Q: What does rev-vdW-DF2 give for the reaction Ni(CH2CHCH2)(Cp)* → Ni(Cp)* + CH2CHCH2* on Ni-terminated δ-Ni2Si(100) (axes b < a < c) (remark: this method puts whole depositions too far uphill)?
A: The energy change of the surface reaction, each species adsorbed on its own is -0.40 eV.

Task: estimate the rev-vdW-DF2 result for the surface reaction CCHO_ads → HCO_ads + C_ads over Ru(0001) (remark: not checked against measurements).
Answer: energy change of the surface reaction, each species adsorbed on its own -0.06 eV

Q: What does optB88-vdW//rev-vdW-DF2 give for the reaction Al(CH3CH(CH2)CH3)* + H* → Al* + CH3CH(CH3)CH3* on Al/Ir-terminated IrAl(110) (remark: this method puts whole depositions too far uphill)?
A: The energy change of the surface reaction, each species adsorbed on its own is 0.62 eV.

Task: estimate the rev-vdW-DF2 result for the reaction CH2NH2* → CHNH2* + H* on Ir(111) (remark: not checked against measurements).
Answer: energy change of the surface reaction, each species adsorbed on its own -0.14 eV

Q: What does optB88-vdW//rev-vdW-DF2 give for the reaction H2* → 2 H* on Si-terminated tetragonal MoSi2(112) precovered with 16.9 Si per nm² (surface cell area 1.24 nm²) (remark: not checked against measurements; the surface itself rearranges; the layer rearranges into a lower form than its reference; the layer has a lower arrangement that the search missed)?
A: The energy change of the surface reaction, each species adsorbed on its own is -1.37 eV.

Task: estimate the r2SCAN+rVV10//rev-vdW-DF2 result for C–B bond scission in BC* to give C* and B* on Mo(321) (remark: not checked against measurements).
Answer: energy change of the surface reaction, each species adsorbed on its own 0.53 eV

Task: estimate the optB88-vdW//rev-vdW-DF2 result for the reaction Sc(Me-amd)2* → Sc(Me-amd)* + Me-amd* on Al/Sc-terminated Al3Sc(111) (Me-amd: N,N'-dimethylacetamidinate) (remark: this method puts whole depositions too far uphill).
Answer: energy change of the surface reaction, each species adsorbed on its own 0.62 eV

Q: What does optB88-vdW//r2SCAN+rVV10 give for the reaction [C11H19O2]* + Ru(tmm)(CO)3 → [C11H19O2]Ru(tmm)(CO)2* + CO (Ru(tmm)(CO)3 = tricarbonyl(trimethylenemethane)ruthenium) at a full inhibitor layer of 2,2,6,6-tetramethyl-3,5-heptanedione (enol) (bound by Hthd + NH2* → C11H19O2* + NH3; 1.7 per nm²) on amorphous Si3N4 with 4.3 NH2 and 4.3 NH per nm² (1.16 nm² cell) (remark: not checked against measurements; its edge-sharing tetrahedra may be unusually reactive; one patch of a glass that a learned potential made; the slab has a lower form)?
A: The energy of the adsorbed products relative to the separated reactants is 1.41 eV and the E(separated products) − E(separated reactants) is 1.48 eV.

Task: estimate the HSE06-D3(BJ)//r2SCAN+rVV10 result for the reaction O-Sn(NMe2)3* + O → O-Sn(NMe2)2(NMeCH2)* + OH (hydrogen abstraction by a radical; following O-H* + Sn(NMe2)4 → O-Sn(NMe2)3* + HNMe2; the grafted Sn is bonded to one O of the surface) on α-cristobalite SiO2(101) with 4.9 single silanols per nm² (1.63 nm² cell) (remark: not checked against measurements; other bonds change too).
Answer: E(separated products) − E(separated reactants) -0.76 eV

Q: What does rev-vdW-DF2 on r2SCAN+rVV10 geometries give for the reaction Si-O + H2 → Si-H + H-O of one molecule with one Si-O bond in organosilicate glass (SiCOH) with CH2 as a quarter of its bridges (modelled as Si32C16O48H32) (at one 1.62 Å bond picked for a low product, with the attacked Si bonded to 4 O, and the leaving O to 2 Si at an angle of 162° to the bond) (remark: the same calculation in r2SCAN+rVV10 missed its lab check on reaction energies; the glass is a bond-switching model)?
A: The product-state energy with the free molecule plus empty glass as the zero of energy (negative = more stable) is 0.74 eV.

Q: What does RPBE//rev-vdW-DF2 give for the reaction CH2CH* → CH2* + CH* on Al/Ni-terminated NiAl(110) (remark: not checked against measurements)?
A: The energy change of the surface reaction, each species adsorbed on its own is 0.60 eV.

Q: What does optB88-vdW//rev-vdW-DF2 give for the decomposition of adsorbed Mo(NH2)F5 to adsorbed MoF5 and NH2 over the Mo/N-terminated (001) surface of β-Mo2N (remark: this method puts whole depositions too far uphill)?
A: The energy change of the surface reaction, each species adsorbed on its own is -1.69 eV.

Task: estimate the optB88-vdW//rev-vdW-DF2 result for the reaction CHOH* → CH* + OH* on Rh(111) (remark: not checked against measurements).
Answer: energy change of the surface reaction, each species adsorbed on its own -0.60 eV

Task: estimate the rev-vdW-DF2 result for the reaction PH* → H* + P* on Si-terminated NiSi2(111) (remark: not checked against measurements).
Answer: energy change of the surface reaction, each species adsorbed on its own -0.51 eV

Q: What does optB88-vdW//rev-vdW-DF2 give for the reaction CCN* → C2* + N* on Si-terminated NbSi2(10-12) (remark: not checked against measurements; the surface itself rearranges)?
A: The energy change of the surface reaction, each species adsorbed on its own is -0.14 eV.

Q: What does rev-vdW-DF2 give for the Al(CH3)3F + RhF5 → Al(CH3)2F + Rh(CH3)F5 reaction with all species adsorbed on Al/Rh-terminated RhAl(110) (remark: this method puts whole depositions too far uphill)?
A: The energy change of the surface reaction, each species adsorbed on its own is 0.33 eV.

Task: estimate the PBE0-D3(BJ) on r2SCAN+rVV10 geometries result for the reaction Si-CH3 + HBr → Si-Br + CH4 of one molecule with one Si-CH3 bond in Si27C18O45H54 model of organosilicate glass (SiCOH) with a methyl-to-silicon ratio of 2:3 (for one representative 1.85 Å Si–C bond, attacked Si coordinated by 3 O and 1 C, leaving C by 3 H and 1 Si, at 108°, 112° and 113° to the breaking bond) (remark: the same calculation in r2SCAN+rVV10 missed its lab check on reaction energies; the glass is a bond-switching model).
Answer: reaction energy ΔE (from the isolated molecule and bare glass, byproduct released as gas, negative if favorable) -1.00 eV

Task: estimate the r2SCAN+rVV10 result for the etch step (*C)2SiF2 + HF(g) + H2O(g) → (*C)SiF3 + *CH + H2O(g) (HF breaking the Si-C back bond, with H2O as the proton's relay; once the site has reacted with 1 HF) on 4H-SiC(0001) slab whose top-layer Si atoms are each capped with a single H (0.98 nm² surface cell) (remark: not checked against measurements; on the hexagonally stacked one of this polytype's two terraces; other bonds change too).
Answer: net energy change from isolated reactants to isolated products -0.97 eV, reaction energy before product desorption (relative to isolated reactants) -1.12 eV and energy required to desorb the volatile reaction product 0.16 eV

Task: estimate the r2SCAN+rVV10//rev-vdW-DF2 result for the reaction Ni(Cp)* → Ni* + (Cp)* on Ni(111) (remark: this method puts whole depositions too far uphill).
Answer: energy change of the surface reaction, each species adsorbed on its own 0.18 eV

Task: estimate the RPBE//rev-vdW-DF2 result for the reaction Ti(N(CH3)2)(Cp)* → Ti(N(CH3)2)* + (Cp)* on Al-terminated γ-TiAl(110) (remark: this method puts whole depositions too far uphill; may include the slab's own magnetism).
Answer: energy change of the surface reaction, each species adsorbed on its own 1.50 eV

Q: What does HSE06-D3(BJ)//r2SCAN+rVV10 give for the reaction H* + H* → H2(g) (recombinative desorption) at a threefold atom at the trench's edge and the dimer atom that it bears (Ga-H and As-H) on otherwise bare β2(2×4)-reconstructed GaAs(001) surface (2.55 nm² surface cell) (remark: not checked against measurements)?
A: The overall reaction energy, products separated is 0.38 eV, the reaction energy with products still adsorbed is 0.27 eV and the energy needed to release the adsorbed product into the gas phase is 0.11 eV.

Task: estimate the RPBE//rev-vdW-DF2 result for the dissociation of Al(CH3CH(CH2)CH3)Cl2* into AlCl2* and CH3CH(CH2)CH3* on Al-terminated RuAl(100) (remark: this method puts whole depositions too far uphill).
Answer: energy change of the surface reaction, each species adsorbed on its own 0.54 eV

Q: What does RPBE//rev-vdW-DF2 give for the elementary step CH2* + * → CH* + H* on Al3Ti(110) with Al termination (remark: not checked against measurements)?
A: The energy change of the surface reaction, each species adsorbed on its own is 0.42 eV.

Task: estimate the optB88-vdW//rev-vdW-DF2 result for bond scission in adsorbed SiH3Cl yielding SiH3* + Cl* on the Si/Ti-terminated (131) plane of the C54 polymorph of TiSi2 (Miller indices for a < b < c) (remark: not checked against measurements).
Answer: energy change of the surface reaction, each species adsorbed on its own -1.12 eV

Task: estimate the RPBE//rev-vdW-DF2 result for CHNH* → HCN* + H* on Si-terminated TiSi(210) (b < c < a) (remark: not checked against measurements).
Answer: energy change of the surface reaction, each species adsorbed on its own 0.24 eV

Task: estimate the optB88-vdW//rev-vdW-DF2 result for the reaction Si3H8* → SiH3SiH2* + SiH3* on Si-terminated MnP-type RhSi(011) (axes b < a < c) (remark: not checked against measurements; an adsorbate has partly split).
Answer: energy change of the surface reaction, each species adsorbed on its own -1.73 eV

Task: estimate the RPBE//rev-vdW-DF2 result for OCH(O)NCHO* dissociation into NCHO* and HCOO* on Cu(111) (remark: not checked against measurements).
Answer: energy change of the surface reaction, each species adsorbed on its own -0.72 eV

Task: estimate the RPBE//r2SCAN+rVV10 result for the reaction Hf(NEtMe)4 → C12H31HfN4* + H* (by C-H scission, with the H going to the surface's N; Hf(NEtMe)4 = tetrakis(ethylmethylamido)hafnium) on clean (100) surface of TiN (1.16 nm² supercell) (remark: not checked against measurements).
Answer: energy of the adsorbed products relative to the separated reactants 2.79 eV

Q: What does ωB97M-V//r2SCAN+rVV10 give for the reaction O-Hf(C5H5)(NMe2)2* + H2O → O-Hf(C5H5)(NMe2)(OH)* + HNMe2 (co-reactant's ligand exchange; following O-H* + HfCp(NMe2)3 → O-Hf(C5H5)(NMe2)2* + HNMe2; the grafted Hf is bonded to one O of the surface) on a-Ta2O5 surface, OH coverage 4.7 nm⁻² (1.27 nm² surface cell) (remark: not checked against measurements; one patch of a glass that a learned potential made; other bonds change too)?
A: The E(separated products) − E(separated reactants) is 0.06 eV, the energy of the adsorbed products relative to the separated reactants, before desorption is -1.34 eV and the energy needed to release the adsorbed product into the gas phase is 1.40 eV.

Task: estimate the rev-vdW-DF2//r2SCAN+rVV10 result for the reaction MoF6 → MoF5* + F* at a full inhibitor layer of aniline (bound by aniline → C6H6N* + ½ H2; 2.0 per nm²) on clean W(110) (1.48 nm² supercell) (remark: not checked against measurements; other bonds change too).
Answer: energy of the adsorbed products relative to the separated reactants -4.31 eV

Q: What does HSE06-D3(BJ)//r2SCAN+rVV10 give for the etch step (*Ge)SiCl3 → *GeCl + SiCl2(g) (SiCl2 leaving; once the site has reacted with 2 Cl2; Ge in place of two of the site's Si neighbours) on Si(100)-(2×1) passivated with one Cl per dimer atom (two per dimer) (1.18 nm² surface cell) (remark: not checked against measurements; includes the strain of a crowded layer)?
A: The ΔE_rxn (to adsorbed products) is 1.03 eV.

Q: What does optB88-vdW//r2SCAN+rVV10 give for the reaction O-[C2H5]* + MoO2Cl2 → O-MoO2Cl* + [C2H5]Cl at a full inhibitor layer of iodoethane (bound by EtI + H* → C2H5* + HI; 4.5 per nm²) on amorphous Al2O3 with 7.2×10¹⁴ OH/cm² (1.11 nm² supercell) (remark: not checked against measurements; one patch of a glass that a learned potential made; the slab has a lower form)?
A: The energy of the adsorbed products relative to the separated reactants is -1.08 eV and the E(separated products) − E(separated reactants) is -1.04 eV.